We ran GGA-PBEsol on Rb₂AcYTe₄ (P2/m, monoclinic) (remark: doubtful) and found that its electron effective mass m* is 0.47 m_e.
When SiC₃O₈ (C2, monoclinic) is calculated with r²SCAN, the electron effective mass m* is 0.73 m_e.
We ran r²SCAN on Cs2Li2SSe (P4mm) (remark: doubtful) and found that its electron effective mass m* is 0.66 m_e.
We ran EV93 on CdPb2HgS3Se (Pm) and found that its electron effective mass m* is 0.57 m_e.
When Mg₄OTe₃ (R3m, rhombohedral) is calculated with N12, the electron effective mass m* is 0.20 m_e.
We ran AM05 on LiZnSbO4 (I-4) and found that its electron effective mass m* is 0.42 m_e.
We ran r²SCAN on ScGaAl₂N₄ (Pmm2, orthorhombic) and found that its electron effective mass m* is 0.54 m_e.
We ran GGA-PBEsol on PbBe₃TeSSe₂ (Cm, monoclinic) and found that its electron effective mass m* is 0.42 m_e.
We ran r²SCAN on CsIF2 (P63/mmc) and found that its electron effective mass m* is 0.92 m_e.
We ran r²SCAN on BaAgSi₂P₃ (P2₁/m, monoclinic) and found that its electron effective mass m* is 0.45 m_e.
When Zn3Se2Te (Imm2) is calculated with GGA-PBEsol, the electron effective mass m* is 0.09 m_e.
We ran HISS on LaY₃Ag₄Te₈ (P1, triclinic) and found that its electron effective mass m* is 0.53 m_e.
We ran GGA-PBEsol on CsInCl₂ (C2/c, monoclinic) and found that its electron effective mass m* is 0.70 m_e.
When CsNaHgS₂ (I-4m2, tetragonal) is calculated with TASK, the electron effective mass m* is 0.35 m_e.
We ran mBJ on ScGaAlN₃ (P3m1, trigonal) and found that its electron effective mass m* is 0.62 m_e.
When LaSb₂O₄Cl (P4/mmm, tetragonal) is calculated with r²SCAN, the electron effective mass m* is 0.30 m_e.
When MgGeN2 (I-42d) is calculated with AK13, the electron effective mass m* is 0.32 m_e.
When Na₂LiSbSe₄ (I-4, tetragonal) is calculated with r²SCAN, the electron effective mass m* is 0.81 m_e.
We ran HSEsol+SOC on BaCaAs₂ (P-6m2, hexagonal) and found that its electron effective mass m* is 0.21 m_e.
We ran optB88-vdW on Hg₂Zn₄TeSSe₄ (C2, monoclinic) (remark: doubtful: the gap is so narrow that the bands may be inverted) and found that its electron effective mass m* is 0.03 m_e.
When CsKPdSi₂ (P-6m2, hexagonal) is calculated with GGA-PBEsol, the electron effective mass m* is 0.34 m_e.
When MgTiRhGa (F-43m, cubic) is calculated with mTASK, the electron effective mass m* is 1.77 m_e.
When Zn₂Sn₂As₃Sb (C2, monoclinic) is calculated with mBJ, the electron effective mass m* is 0.05 m_e.
We ran TPSS on AlNbO₄ (Pnc2, orthorhombic) (remark: doubtful) and found that its electron effective mass m* is 3.13 m_e.